Relaxed structures from a DFT study of the ligand transfer F* + GeCl4 → Cl* + GeFCl3, which hands Cl to a top Mg atom (originally bonded to 5 F) on MgF2(110)

They can include metastable forms and reference structures, such as a clean host or a free molecule. Learned potentials proposed many of the starting structures, and made any amorphous part.

A slab (Cl4F96GeMg48), relaxed in r2SCAN+rVV10 with the first 40 atoms held:
149
Lattice="13.0206 0 0 6.5103 12.1487 0 0 0 27.5" pbc="T T F"
F 0.002 -0.001 6
F 6.512 -0.001 6
F 6.512 3.036 6
F 13.023 3.036 6
F 6.512 6.074 6
F 13.022 6.073 6
F 6.512 9.111 6
F 13.022 9.111 6
Mg 6.51 1.518 7.135
Mg 13.02 1.518 7.135
Mg 6.51 4.555 7.135
Mg 13.02 4.555 7.135
Mg 6.51 7.592 7.135
Mg 13.02 7.592 7.135
Mg 6.51 10.629 7.135
Mg 13.02 10.629 7.135
F 2.028 1.517 7.167
F 4.482 1.518 7.162
F 8.538 1.517 7.167
F 10.992 1.518 7.162
F 4.481 4.555 7.162
F 8.538 4.554 7.167
F 10.992 4.554 7.162
F 15.048 4.555 7.167
F 4.481 7.592 7.162
F 8.538 7.591 7.167
F 10.992 7.591 7.162
F 15.048 7.592 7.167
F 8.538 10.629 7.167
F 10.992 10.629 7.162
F 15.048 10.629 7.167
F 17.503 10.629 7.162
Mg 3.255 -0.001 7.346
Mg 9.765 -0.001 7.346
Mg 3.255 3.036 7.346
Mg 9.765 3.036 7.346
Mg 3.255 6.074 7.346
Mg 9.765 6.073 7.346
Mg 9.765 9.11 7.346
Mg 16.275 9.111 7.346
F 6.508 6.073 8.55
F 13.018 6.074 8.55
F 6.509 9.111 8.55
F 13.019 9.111 8.55
F 6.507 -0.001 8.55
F 13.019 -0.001 8.55
F 6.507 3.036 8.55
F 13.019 3.037 8.55
F 3.257 0.005 9.266
F 9.766 -0.001 9.258
F 3.257 3.03 9.266
F 9.766 3.036 9.258
F 3.257 6.068 9.257
F 9.767 6.071 9.257
F 9.767 9.116 9.257
F 16.277 9.113 9.257
Mg -0.001 -0.001 10.532
Mg 6.51 -0.001 10.531
F 1.296 1.518 10.543
F 5.214 1.518 10.545
F 7.81 1.518 10.529
Mg 9.765 1.518 10.529
F 11.72 1.518 10.53
Mg 6.51 3.037 10.531
Mg 13.02 3.037 10.532
Mg 3.256 4.549 10.541
F 5.214 4.556 10.539
F 7.81 4.555 10.53
Mg 9.766 4.554 10.53
F 11.721 4.556 10.531
F 14.318 4.555 10.536
Mg 6.51 6.074 10.532
Mg 13.021 6.074 10.532
F 5.212 7.593 10.532
F 7.809 7.592 10.528
Mg 9.766 7.591 10.523
F 11.722 7.591 10.532
F 14.32 7.593 10.527
Mg 16.276 7.594 10.523
Mg 6.511 9.111 10.532
Mg 13.021 9.11 10.532
F 7.808 10.63 10.536
Mg 9.766 10.635 10.541
F 11.725 10.628 10.539
F 14.32 10.629 10.53
Mg 16.276 10.63 10.531
F 18.231 10.628 10.532
Mg 3.255 1.518 10.563
F 9.764 0 11.807
F 3.259 3.045 11.828
F 9.763 3.035 11.807
F 9.763 6.072 11.804
F 16.274 6.086 11.794
F 9.763 9.099 11.794
F 16.274 9.112 11.804
F 9.77 12.14 11.828
F 6.533 3.038 12.515
F 12.997 3.043 12.514
F 6.523 6.079 12.518
F 13.014 6.079 12.518
F 6.505 9.105 12.518
F 13.035 9.105 12.517
F 13.043 12.147 12.515
F 19.507 12.142 12.514
Mg 9.769 0 13.716
Mg 9.768 3.036 13.716
Mg 3.259 6.081 13.699
Mg 9.765 6.071 13.715
Mg 9.769 9.104 13.699
Mg 16.274 9.113 13.715
F 2.013 1.517 13.833
Mg 3.253 3.039 13.765
Mg 9.765 12.145 13.765
F 4.493 1.518 13.887
Mg 6.509 1.518 13.911
F 8.54 1.517 13.918
F 10.993 1.518 13.909
Mg 13.026 1.517 13.917
F 4.492 4.576 13.859
Mg 6.507 4.557 13.924
F 8.538 4.551 13.912
F 10.992 4.555 13.908
Mg 13.022 4.556 13.925
F 15.042 4.579 13.875
F 4.484 7.598 13.902
Mg 6.512 7.592 13.934
F 8.54 7.588 13.907
F 10.995 7.587 13.901
Mg 13.022 7.591 13.935
F 15.05 7.596 13.907
Mg 6.512 10.627 13.925
F 8.532 10.605 13.875
F 11.002 10.608 13.859
Mg 13.018 10.627 13.924
F 15.049 10.633 13.912
F 17.502 10.629 13.908
F 0.009 0 15.065
F 6.493 0.003 15.066
F 6.494 3.033 15.066
F 13.031 3.035 15.064
F 6.508 6.071 15.072
F 13.021 6.071 15.073
F 6.513 9.113 15.073
F 13.019 9.113 15.072
Cl 3.115 3.25 16.479
Cl 9.624 11.934 16.479
Ge 3.756 1.517 17.566
Cl 5.819 1.516 17.861
Cl 2.717 1.518 19.395

A slab (Cl4F96GeMg48), relaxed in r2SCAN+rVV10 with the first 40 atoms held:
149
Lattice="13.0206 0 0 6.5103 12.1487 0 0 0 27.5" pbc="T T F"
F 0.002 -0.001 6
F 6.512 -0.001 6
F 6.512 3.036 6
F 13.023 3.036 6
F 6.512 6.074 6
F 13.022 6.073 6
F 6.512 9.111 6
F 13.022 9.111 6
Mg 6.51 1.518 7.135
Mg 13.02 1.518 7.135
Mg 6.51 4.555 7.135
Mg 13.02 4.555 7.135
Mg 6.51 7.592 7.135
Mg 13.02 7.592 7.135
Mg 6.51 10.629 7.135
Mg 13.02 10.629 7.135
F 2.028 1.517 7.167
F 4.482 1.518 7.162
F 8.538 1.517 7.167
F 10.992 1.518 7.162
F 4.481 4.555 7.162
F 8.538 4.554 7.167
F 10.992 4.554 7.162
F 15.048 4.555 7.167
F 4.481 7.592 7.162
F 8.538 7.591 7.167
F 10.992 7.591 7.162
F 15.048 7.592 7.167
F 8.538 10.629 7.167
F 10.992 10.629 7.162
F 15.048 10.629 7.167
F 17.503 10.629 7.162
Mg 3.255 -0.001 7.346
Mg 9.765 -0.001 7.346
Mg 3.255 3.036 7.346
Mg 9.765 3.036 7.346
Mg 3.255 6.074 7.346
Mg 9.765 6.073 7.346
Mg 9.765 9.11 7.346
Mg 16.275 9.111 7.346
F 6.505 -0.001 8.549
F 13.016 -0.001 8.549
F 6.505 3.037 8.549
F 13.017 3.037 8.55
F 6.506 6.074 8.549
F 6.506 9.111 8.549
F 13.017 9.111 8.55
F 13.016 6.074 8.551
F 9.773 0 9.257
F 3.262 3.046 9.261
F 9.774 3.035 9.258
F 3.263 6.074 9.269
F 9.774 6.073 9.258
F 9.774 9.112 9.258
F 16.283 9.102 9.26
F 9.773 12.147 9.257
Mg 6.513 0.001 10.531
F 1.3 1.516 10.521
Mg 3.257 1.52 10.525
F 5.214 1.518 10.539
F 7.813 1.517 10.521
Mg 9.768 1.517 10.532
F 11.725 1.517 10.541
Mg 6.514 3.036 10.53
Mg 13.025 3.036 10.53
F 7.814 4.553 10.519
Mg 9.769 4.554 10.53
F 11.725 4.555 10.541
F 14.32 4.556 10.532
Mg 6.516 6.074 10.529
Mg 13.025 6.074 10.534
F 7.814 7.594 10.519
Mg 9.769 7.593 10.53
F 11.725 7.592 10.541
F 14.32 7.592 10.532
Mg 6.514 9.111 10.53
Mg 13.025 9.112 10.531
F 7.813 10.63 10.521
Mg 9.768 10.63 10.532
F 11.725 10.63 10.542
F 14.32 10.632 10.522
Mg 16.277 10.628 10.525
F 18.235 10.63 10.539
Mg 6.513 12.147 10.531
Mg 3.258 4.563 10.556
F 5.216 4.556 10.55
F 5.216 7.591 10.551
Mg 16.278 7.585 10.556
F 3.248 0.001 11.804
F 3.242 3.023 11.803
F 9.764 3.037 11.807
F 9.762 6.073 11.804
F 16.256 6.073 11.845
F 9.764 9.11 11.807
F 16.263 9.124 11.803
F 16.269 12.146 11.804
F 6.528 0.002 12.517
F 6.545 3.026 12.512
F 13.035 3.033 12.514
F 6.563 6.073 12.507
F 13.027 6.073 12.521
F 6.546 9.122 12.511
F 13.035 9.114 12.515
F 6.529 12.146 12.516
Mg 3.257 0.001 13.715
Mg 3.267 3.036 13.713
Mg 9.778 3.036 13.719
Mg 9.77 6.074 13.714
Mg 9.778 9.111 13.719
Mg 16.289 9.112 13.712
Mg 16.277 12.146 13.715
F 4.509 4.536 13.816
Mg 3.269 6.074 13.8
F 4.51 7.611 13.813
F 2.034 1.521 13.919
F 4.491 1.513 13.892
Mg 6.517 1.52 13.934
F 8.548 1.52 13.92
F 10.999 1.511 13.883
Mg 13.026 1.511 13.921
F 15.054 4.536 13.921
Mg 6.52 4.552 13.91
F 8.55 4.553 13.918
F 11.003 4.561 13.896
Mg 13.033 4.551 13.923
Mg 6.52 7.595 13.909
F 8.55 7.594 13.918
F 11.004 7.586 13.896
Mg 13.034 7.596 13.924
F 15.055 7.612 13.919
Mg 6.519 10.627 13.934
F 8.548 10.627 13.92
F 10.999 10.636 13.884
Mg 13.026 10.635 13.923
F 15.054 10.627 13.918
F 17.512 10.634 13.891
F 6.488 6.074 15.049
F 0.002 -0.001 15.069
F 6.511 -0.001 15.069
F 6.503 3.043 15.064
F 12.98 3.028 15.06
F 13.053 6.073 15.07
F 6.502 9.103 15.064
F 12.982 9.118 15.063
Cl 3.805 6.09 16.467
Cl 14.093 4.301 17.601
Cl 14.06 7.816 17.626
Ge 15.189 6.067 17.885
Cl 16.109 6.063 19.788

A slab (Cl4F96GeMg48), relaxed in r2SCAN+rVV10 with the first 40 atoms held:
149
Lattice="13.0206 0 0 6.5103 12.1487 0 0 0 27.5" pbc="T T F"
F 0.002 -0.001 6
F 6.512 -0.001 6
F 6.512 3.036 6
F 13.023 3.036 6
F 6.512 6.074 6
F 13.022 6.073 6
F 6.512 9.111 6
F 13.022 9.111 6
Mg 6.51 1.518 7.135
Mg 13.02 1.518 7.135
Mg 6.51 4.555 7.135
Mg 13.02 4.555 7.135
Mg 6.51 7.592 7.135
Mg 13.02 7.592 7.135
Mg 6.51 10.629 7.135
Mg 13.02 10.629 7.135
F 2.028 1.517 7.167
F 4.482 1.518 7.162
F 8.538 1.517 7.167
F 10.992 1.518 7.162
F 4.481 4.555 7.162
F 8.538 4.554 7.167
F 10.992 4.554 7.162
F 15.048 4.555 7.167
F 4.481 7.592 7.162
F 8.538 7.591 7.167
F 10.992 7.591 7.162
F 15.048 7.592 7.167
F 8.538 10.629 7.167
F 10.992 10.629 7.162
F 15.048 10.629 7.167
F 17.503 10.629 7.162
Mg 3.255 -0.001 7.346
Mg 9.765 -0.001 7.346
Mg 3.255 3.036 7.346
Mg 9.765 3.036 7.346
Mg 3.255 6.074 7.346
Mg 9.765 6.073 7.346
Mg 9.765 9.11 7.346
Mg 16.275 9.111 7.346
F 6.505 -0.001 8.55
F 13.016 -0.001 8.55
F 6.505 3.036 8.55
F 6.505 6.073 8.549
F 6.505 9.11 8.549
F 13.016 9.111 8.55
F 13.016 3.036 8.551
F 13.016 6.073 8.55
F 3.265 0.008 9.261
F 3.265 3.037 9.269
F 9.776 3.036 9.258
F 3.264 6.064 9.26
F 9.777 6.074 9.258
F 9.776 9.11 9.257
F 16.285 9.112 9.257
F 16.288 12.146 9.258
F 1.302 1.518 10.529
F 7.816 1.515 10.516
Mg 9.771 1.517 10.53
F 11.727 1.517 10.543
Mg 6.519 3.036 10.529
Mg 13.028 3.036 10.534
F 7.816 4.557 10.516
Mg 9.771 4.555 10.53
F 11.727 4.555 10.544
F 14.322 4.555 10.531
Mg 6.517 6.074 10.53
Mg 13.028 6.074 10.531
F 5.216 7.592 10.541
F 7.815 7.593 10.518
Mg 9.77 7.593 10.532
F 11.727 7.593 10.544
F 14.322 7.594 10.52
Mg 16.279 7.59 10.524
Mg 6.517 9.109 10.531
Mg 13.027 9.112 10.532
F 7.812 10.627 10.52
Mg 9.769 10.631 10.525
F 11.727 10.629 10.542
F 14.325 10.629 10.52
Mg 16.28 10.629 10.533
F 18.237 10.628 10.544
Mg 6.518 12.147 10.53
Mg 13.027 12.147 10.531
Mg 3.26 1.526 10.557
F 5.218 1.519 10.554
Mg 3.259 4.547 10.557
F 5.218 4.554 10.554
F 9.764 0.001 11.808
F 3.234 3.035 11.847
F 9.76 3.036 11.804
F 9.763 6.073 11.807
F 16.262 6.087 11.802
F 9.758 9.112 11.804
F 16.267 9.108 11.804
F 9.754 12.135 11.804
F 6.57 3.036 12.507
F 13.036 3.035 12.521
F 6.553 6.085 12.511
F 13.042 6.076 12.517
F 6.538 9.108 12.516
F 13.047 9.113 12.517
F 6.532 12.145 12.514
F 13.059 12.139 12.513
Mg 9.773 3.036 13.714
Mg 3.273 6.074 13.711
Mg 9.783 6.074 13.719
Mg 9.77 9.112 13.715
Mg 16.28 9.108 13.715
Mg 9.782 12.147 13.713
Mg 16.293 12.147 13.719
F 4.512 1.5 13.815
Mg 3.273 3.037 13.803
F 4.514 4.574 13.806
F 2.038 1.498 13.928
Mg 6.523 1.515 13.911
F 8.554 1.515 13.924
F 11.007 1.525 13.891
Mg 13.036 1.514 13.922
F 11.008 4.548 13.89
Mg 6.524 4.559 13.907
F 8.554 4.558 13.923
Mg 13.037 4.558 13.924
F 15.059 4.575 13.924
F 4.495 7.597 13.885
Mg 6.522 7.589 13.934
F 8.552 7.59 13.926
F 11.003 7.598 13.882
Mg 13.03 7.597 13.925
F 15.058 7.588 13.925
Mg 6.518 10.621 13.919
F 8.548 10.632 13.925
F 11.005 10.624 13.888
Mg 13.032 10.631 13.935
F 15.062 10.631 13.924
F 17.513 10.621 13.875
F 6.491 3.038 15.048
F 6.498 0.007 15.065
F 13.054 3.036 15.07
F 6.501 6.066 15.064
F 12.982 6.078 15.065
F 6.512 9.11 15.067
F 13.021 9.11 15.069
F 19.485 12.139 15.058
Cl 3.824 3.086 16.463
Cl 1.125 1.234 17.567
Cl 14.055 4.746 17.659
Ge 2.192 3.012 17.884
Cl 3.116 2.992 19.784

A slab (ClF95Mg48), relaxed in r2SCAN+rVV10 with the first 40 atoms held:
144
Lattice="13.0206 0 0 6.5103 12.1487 0 0 0 27.5" pbc="T T F"
F 0.002 -0.001 6
F 6.512 -0.001 6
F 6.512 3.036 6
F 13.023 3.036 6
F 6.512 6.074 6
F 13.022 6.073 6
F 6.512 9.111 6
F 13.022 9.111 6
Mg 6.51 1.518 7.135
Mg 13.02 1.518 7.135
Mg 6.51 4.555 7.135
Mg 13.02 4.555 7.135
Mg 6.51 7.592 7.135
Mg 13.02 7.592 7.135
Mg 6.51 10.629 7.135
Mg 13.02 10.629 7.135
F 2.028 1.517 7.167
F 4.482 1.518 7.162
F 8.538 1.517 7.167
F 10.992 1.518 7.162
F 4.481 4.555 7.162
F 8.538 4.554 7.167
F 10.992 4.554 7.162
F 15.048 4.555 7.167
F 4.481 7.592 7.162
F 8.538 7.591 7.167
F 10.992 7.591 7.162
F 15.048 7.592 7.167
F 8.538 10.629 7.167
F 10.992 10.629 7.162
F 15.048 10.629 7.167
F 17.503 10.629 7.162
Mg 3.255 -0.001 7.346
Mg 9.765 -0.001 7.346
Mg 3.255 3.036 7.346
Mg 9.765 3.036 7.346
Mg 3.255 6.074 7.346
Mg 9.765 6.073 7.346
Mg 9.765 9.11 7.346
Mg 16.275 9.111 7.346
F 13.019 0 8.548
F 13.018 3.036 8.549
F 13.018 6.073 8.548
F 6.507 9.11 8.547
F 13.017 9.111 8.547
F 6.508 0.003 8.551
F 6.507 3.036 8.566
F 6.508 6.069 8.551
F 3.268 0.003 9.258
F 9.762 0.004 9.259
F 3.268 3.036 9.261
F 9.762 3.036 9.261
F 3.268 6.069 9.259
F 9.762 6.069 9.259
F 9.77 9.11 9.256
F 16.281 9.111 9.256
Mg 0.003 0.002 10.531
F 1.301 1.519 10.525
Mg 3.257 1.519 10.538
Mg 9.768 1.519 10.538
F 11.724 1.519 10.533
Mg 13.023 3.036 10.533
Mg 3.257 4.554 10.539
Mg 9.768 4.553 10.538
F 11.724 4.554 10.533
F 14.322 4.553 10.525
Mg 6.513 6.077 10.53
Mg 13.024 6.071 10.531
F 5.214 7.594 10.532
F 7.811 7.595 10.523
Mg 9.768 7.591 10.53
F 11.724 7.588 10.529
F 14.321 7.59 10.52
Mg 16.277 7.592 10.53
Mg 6.512 9.115 10.526
Mg 13.023 9.107 10.526
F 7.811 10.632 10.52
Mg 9.767 10.629 10.53
F 11.724 10.627 10.532
F 14.321 10.626 10.523
Mg 16.278 10.63 10.53
F 18.234 10.633 10.529
Mg 13.024 12.144 10.53
F 5.217 1.521 10.565
F 7.808 1.523 10.556
Mg 6.513 3.036 10.567
F 7.808 4.55 10.556
F 5.217 4.551 10.565
F 3.248 3.036 11.812
F 9.772 3.036 11.813
F 9.769 6.076 11.804
F 16.264 6.078 11.803
F 9.766 9.11 11.801
F 16.276 9.111 11.801
F 9.754 12.143 11.803
F 16.28 12.145 11.804
F 0.012 0.008 12.514
F 13.03 3.036 12.517
F 6.525 6.096 12.507
F 13.033 6.064 12.514
F 6.519 9.129 12.506
F 13.03 9.092 12.506
F 13.035 12.125 12.507
F 6.522 3.036 12.609
Mg 3.28 3.036 13.73
Mg 9.763 3.036 13.73
Mg 3.256 6.078 13.716
Mg 9.77 6.078 13.717
Mg 9.774 9.11 13.714
Mg 16.284 9.111 13.714
Mg 9.767 12.143 13.716
Mg 16.28 12.143 13.717
F 4.499 1.498 13.848
F 4.5 4.574 13.848
F 2.043 1.522 13.917
Mg 6.516 1.451 13.931
F 8.535 1.506 13.874
F 10.992 1.517 13.903
Mg 13.028 1.524 13.935
Mg 13.028 4.549 13.935
F 15.064 4.55 13.917
Mg 6.516 4.621 13.931
F 8.535 4.566 13.874
F 10.992 4.555 13.903
F 4.489 7.598 13.877
Mg 6.517 7.632 13.913
F 8.545 7.601 13.889
F 11 7.589 13.89
Mg 13.027 7.575 13.929
F 15.054 7.593 13.902
Mg 6.516 10.646 13.929
F 8.544 10.628 13.902
F 10.999 10.623 13.877
Mg 13.027 10.589 13.913
F 15.055 10.62 13.889
F 17.51 10.632 13.89
F 0.006 0.008 15.068
F 13.015 3.036 15.071
F 6.516 6.138 15.055
F 13.026 6.065 15.068
F 6.508 9.133 15.062
F 13.018 9.088 15.062
F 13.026 12.083 15.055
Cl 6.484 3.036 15.72

A slab (Cl4F96GeMg48), relaxed in r2SCAN+rVV10 with the first 40 atoms held:
149
Lattice="13.0206 0 0 6.5103 12.1487 0 0 0 27.5" pbc="T T F"
F 0.002 -0.001 6
F 6.512 -0.001 6
F 6.512 3.036 6
F 13.023 3.036 6
F 6.512 6.074 6
F 13.022 6.073 6
F 6.512 9.111 6
F 13.022 9.111 6
Mg 6.51 1.518 7.135
Mg 13.02 1.518 7.135
Mg 6.51 4.555 7.135
Mg 13.02 4.555 7.135
Mg 6.51 7.592 7.135
Mg 13.02 7.592 7.135
Mg 6.51 10.629 7.135
Mg 13.02 10.629 7.135
F 2.028 1.517 7.167
F 4.482 1.518 7.162
F 8.538 1.517 7.167
F 10.992 1.518 7.162
F 4.481 4.555 7.162
F 8.538 4.554 7.167
F 10.992 4.554 7.162
F 15.048 4.555 7.167
F 4.481 7.592 7.162
F 8.538 7.591 7.167
F 10.992 7.591 7.162
F 15.048 7.592 7.167
F 8.538 10.629 7.167
F 10.992 10.629 7.162
F 15.048 10.629 7.167
F 17.503 10.629 7.162
Mg 3.255 -0.001 7.346
Mg 9.765 -0.001 7.346
Mg 3.255 3.036 7.346
Mg 9.765 3.036 7.346
Mg 3.255 6.074 7.346
Mg 9.765 6.073 7.346
Mg 9.765 9.11 7.346
Mg 16.275 9.111 7.346
F -0.001 0 8.546
F 13.02 3.037 8.548
F 6.509 6.069 8.55
F 13.019 6.073 8.547
F 6.51 9.11 8.545
F 13.021 9.112 8.546
F 6.509 0.003 8.551
F 6.509 3.037 8.566
F 3.262 0.011 9.258
F 9.755 0.004 9.256
F 3.261 3.041 9.271
F 9.755 3.036 9.26
F 3.262 6.059 9.265
F 9.756 6.07 9.257
F 9.765 9.11 9.254
F 16.274 9.108 9.254
Mg 13.018 0.001 10.527
F 1.294 1.517 10.536
Mg 9.764 1.519 10.534
F 11.718 1.518 10.519
Mg 13.018 3.036 10.527
Mg 9.764 4.554 10.534
F 11.718 4.555 10.52
F 14.315 4.555 10.544
Mg 6.508 6.078 10.524
Mg 13.018 6.072 10.528
F 5.213 7.598 10.525
F 7.809 7.597 10.525
Mg 9.765 7.592 10.526
F 11.72 7.592 10.519
F 14.317 7.589 10.529
Mg 16.275 7.587 10.53
Mg 6.51 9.116 10.523
Mg 13.021 9.107 10.527
F 7.808 10.632 10.523
Mg 9.765 10.63 10.519
F 11.723 10.624 10.523
F 14.318 10.627 10.529
Mg 16.275 10.63 10.522
F 18.23 10.631 10.517
Mg 13.017 12.144 10.53
Mg 3.253 1.526 10.555
F 5.216 1.522 10.564
F 7.805 1.52 10.56
Mg 6.508 3.036 10.566
Mg 3.254 4.55 10.574
F 5.218 4.551 10.57
F 7.805 4.551 10.56
F 3.247 3.026 11.843
F 9.773 3.037 11.81
F 9.777 6.078 11.801
F 16.274 6.094 11.815
F 9.768 9.11 11.798
F 16.276 9.118 11.79
F 9.767 12.129 11.793
F 16.285 12.145 11.801
F 12.981 3.034 12.506
F 6.525 6.108 12.5
F 12.983 6.075 12.513
F 6.515 9.136 12.506
F 13.013 9.093 12.511
F 13.021 12.118 12.511
F 19.503 12.146 12.511
F 6.53 3.029 12.608
Mg 9.742 3.037 13.723
Mg 3.263 6.077 13.745
Mg 9.766 6.079 13.711
Mg 9.768 9.111 13.709
Mg 16.272 9.114 13.696
Mg 9.764 12.14 13.7
Mg 16.276 12.145 13.712
F 2.01 1.483 13.835
Mg 3.245 3.03 13.802
F 4.506 4.562 13.799
F 15.03 4.577 13.835
Mg 6.499 1.448 13.926
F 4.495 1.485 13.858
F 8.524 1.501 13.865
F 10.979 1.525 13.923
Mg 13.019 1.519 13.914
Mg 6.503 4.626 13.903
F 8.525 4.575 13.855
F 10.979 4.551 13.928
Mg 13.017 4.551 13.9
F 4.49 7.62 13.869
Mg 6.512 7.637 13.901
F 8.54 7.602 13.885
F 10.994 7.589 13.915
Mg 13.025 7.572 13.931
F 15.045 7.604 13.88
Mg 6.508 10.647 13.93
F 8.536 10.626 13.897
F 10.993 10.618 13.894
Mg 13.02 10.588 13.916
F 15.047 10.624 13.883
F 17.5 10.631 13.905
F 6.509 6.138 15.046
F 13.014 0.013 15.07
F 13.05 3.039 15.053
F 13.04 6.051 15.072
F 6.511 9.131 15.067
F 13.025 9.085 15.072
F 13.027 12.085 15.063
Cl 6.53 3.053 15.723
F 3.12 3.064 15.865
Cl 3.572 6.05 16.496
Ge 2.973 4.148 17.235
Cl 14.01 4.133 17.847
Cl 4.296 3.444 18.681
